Crystal & Space group & Method & net magnetic moment μ [μB per atom] \\
\hline
PdLaSr & C2/m & r²SCAN & 0.0 \\
IrHfK2O6 & Fm-3m & r²SCAN & 0.0 \\
MnRaSbF & P4/nmm & r2SCAN+rVV10 & 0.0 \\
PdNaTeO6 & P-31c & r²SCAN & 0.1 \\
ordered Na0.5Li0.5TiO2 & P1 & r2SCAN+U & 0.0 \\
Ni7Ge & P-6m2 & r²SCAN & 0.5 \\
Np2H2Br3Cl & P3m1 & r2SCAN+rVV10 & 0.5 \\
Mn2MgNa3O6 & P1 & r2SCAN+U & 0.0 \\
Fe2MgCsCl8 & P-1 & r2SCAN+U+rVV10 & 0.0 \\
AuCo2Ta & P4/mmm & r²SCAN & 0.0 \\
FeAsO & P21/c & r²SCAN & 0.0 \\
PtPd2Rh & P4/mmm & r²SCAN & 0.6 \\